First-principles data

[ωB97X-D3(BJ)] gaseous AsHBr2⁺, doublet, cation of: dibromoarsine: As-H distance = 1.511 Å, As-Br distance (center to ligand) = 2.218 Å, Br-As-Br angle = 112 degrees, Br-As-H angle = 107 degrees
[transition-state theory on optB88-vdW//r2SCAN+rVV10] amorphous Si3N4 with 4.3 NH2 and 4.3 NH per 100 Å² of surface, reaction [C4H6O2]H* + RuO4 → [C4H6O2]ORuO2(OH)* at a full inhibitor layer of butanoic acid (bound by nPrCOOH + NH2* → C4H7O2* + NH3; 4.3 per nm²), 1.16 nm² surface unit cell, gas-phase pressure of 10 Pa (remark: not checked against measurements; its edge-sharing tetrahedra may be unusually reactive; one patch of a glass that a learned potential made; the slab has a lower form; with estimated vibrations): Arrhenius activation energy of the reaction from the adsorbed state (250 °C) = 1.09 eV, log10 of the rate constant of the reaction from the adsorbed state in s⁻¹ (250 °C) = 1.9, log10 of the reverse rate constant in s⁻¹ (250 °C) = -2.9, log10 of the reaction probability per collision (250 °C) = -8.4
[DFT (r2SCAN)] an O vacancy near the interface of SiO2 on Si(001) under 1.5% biaxial tension, 2.7 Å into the amorphous SiO2 from interface 1, at a site bonded to 2 Si (remark: one site in one model; shallow levels aren't counted): stable charge across the gap of Si = 0.00 e
[rev-vdW-DF2] reaction Me-amd* → CH3CNCH3* + CH3N* on Al/Sc-terminated Al3Sc(111), Me-amd: N,N'-dimethylacetamidinate (remark: this method missed its lab check): activation barrier from the adsorbed reactant = 0.32 eV
[B3LYP-D4/C-PCM] water-solvated SiH(GeH3)2-GeH3, starting species, no attack yet on the dash-marked bond: Si-Ge distance (bond to the leaving group) = 2.390 Å
[r2SCAN+rVV10] CH2 adsorbed on the hydroxylated α-Al2O3 (0001) surface (15.3 bridging OH nm⁻²), coverage 0.73 × 10¹⁴ cm⁻², molecular state (remark: at best metastable, as a reacted form is lower in r2SCAN+rVV10): shortest bond from adsorbate C to surface O = 1.56 Å, largest change in C-H bond length on adsorption = 0.021 Å
[HSE06//r2SCAN+rVV10] bare monoclinic HfO2(-111), 1.31 nm² cell: highest occupied level of the slab's upper half (relative to vacuum) = -7.53 eV, lowest unoccupied level of the slab's upper half (relative to vacuum) = -1.91 eV
[transition-state theory on optB88-vdW//r2SCAN+rVV10] amorphous SiO2 with 4.1 OH/nm², diethylzinc adsorbed on a full inhibitor layer of (dimethylamino)trimethylsilane (bound by SiMe3(NMe2) + H* → SiC3H9* + C2H7N; 2.8 per nm²), less one molecule per cell,, 1.45 nm² surface unit cell, gas-phase pressure of 10 Pa (remark: not checked against measurements; one patch of a glass that a learned potential made; the slab has a lower form; with estimated vibrations): log10 of the equilibrium fractional coverage by the intact molecule, ignoring reactions (250 °C) = -5.1